{"compound": "H2O adsorbed on Rh(111) precovered with 1.3 hfac per nm²", "system": "1.57 nm² cell, hfac: hexafluoroacetylacetonate", "method": "rev-vdW-DF2", "minimum bond length from adsorbed-species oxygen to surface rhodium [angstrom]": 2.17, "maximum O–H bond distance in the adsorbate [angstrom]": 0.99}